Computed values

At the DFT code and PySCF (periodic CASCI) level, a Rb2NaAlF6 host containing Cr³⁺ dopant ions and held at 1 GPa shows a ⁴A_2 → ²E transition energy of 1.951 eV, a ⁴T_2 absorption of 1.883 eV and an optical emission energy of 1.495 eV.

At the DFT code and PySCF (periodic CASCI) level, K2SiF6:Mn⁴⁺ shows a ⁴A_2 → ²E transition energy of 1.828 eV, a ⁴T_2 Stokes shift of 0.426 eV and an optical emission energy of 1.828 eV.

At the DFT code and PySCF (periodic CASCI) level, K2NaGaF6:Cr³⁺ at 2 GPa shows a ⁴A_2 → ²E transition energy of 1.957 eV, a ⁴T_2 absorption of 1.904 eV, a ⁴T_2 Stokes shift of 0.371 eV and an optical emission energy of 1.533 eV.

At the embedded-cluster CASCI(3,5) on r2SCAN orbitals level, a Cs2KInF6 host containing Cr³⁺ dopant ions and held at 8 GPa shows a ⁴A_2 → ²E transition energy of 1.969 eV, a ⁴T_2 absorption of 1.809 eV, a ⁴T_2 Stokes shift of 0.335 eV and an optical emission energy of 1.475 eV.

According to our DFT code and PySCF (periodic CASCI), a Rb2NaGaF6 host containing Cr³⁺ dopant ions and held at 7 GPa has a ⁴A_2 → ²E transition energy of 1.945 eV, a ⁴T_2 absorption of 1.966 eV, a ⁴T_2 Stokes shift of 0.367 eV and an optical emission energy of 1.598 eV.

According to our DFT code and PySCF (periodic CASCI), a Cs2NaInBr6 host containing Mo³⁺ dopant ions and held at 8 GPa has a ⁴A_2 → ²E transition energy of 1.069 eV, a ⁴T_2 absorption of 2.686 eV, a ⁴T_2 Stokes shift of 0.410 eV and an optical emission energy of 1.069 eV.

According to VASP and PySCF (embedded CASSCF), Cr3+-activated Rb2NaInF6 has a ⁴A_2 → ²E transition energy of 2.444 eV, a ⁴T_2 absorption of 1.721 eV and an optical emission energy of 1.385 eV.

At the DFT code and PySCF (periodic CASCI) level, K2GeF6 doped with tetravalent manganese and held at 8 GPa shows a ⁴A_2 → ²E transition energy of 1.813 eV, a ⁴T_2 Stokes shift of 0.405 eV and an optical emission energy of 1.813 eV.

According to our DFT code and PySCF (periodic CASCI), a Cs2NaInCl6 host containing Mo³⁺ dopant ions and held at 5 GPa has a ⁴A_2 → ²E transition energy of 1.144 eV, a ⁴T_2 Stokes shift of 0.520 eV and an optical emission energy of 1.144 eV.

According to embedded-cluster CASCI(3,5) on r2SCAN orbitals, a Rb2KGaF6 host containing Cr³⁺ dopant ions and held at 2 GPa has a ⁴A_2 → ²E transition energy of 1.982 eV, a ⁴T_2 absorption of 1.794 eV and an optical emission energy of 1.466 eV.

According to our DFT code and PySCF (cRPA), a Rb2LiGaF6 host containing Cr³⁺ dopant ions and held at 1 GPa has a ⁴A_2 → ²E transition energy of 1.539 eV, a ⁴T_2 absorption of 1.729 eV and an optical emission energy of 1.539 eV.

According to our DFT code and PySCF (periodic CASCI), Cr3+-activated Rb2LiInF6 has a ⁴A_2 → ²E transition energy of 1.943 eV, a ⁴T_2 absorption of 1.813 eV and an optical emission energy of 1.340 eV.

At the embedded-cluster CASCI(3,5) on r2SCAN orbitals level, Rb2GeF6 doped with tetravalent manganese and held at 7 GPa shows a ⁴A_2 → ²E transition energy of 1.821 eV, a ⁴T_2 Stokes shift of 0.384 eV and an optical emission energy of 1.821 eV.

According to VASP and PySCF (embedded CASSCF), a K2NaScF6 host containing Cr³⁺ dopant ions and held at 2 GPa has a ⁴A_2 → ²E transition energy of 2.443 eV, a ⁴T_2 absorption of 1.847 eV, a ⁴T_2 Stokes shift of 0.311 eV and an optical emission energy of 1.536 eV.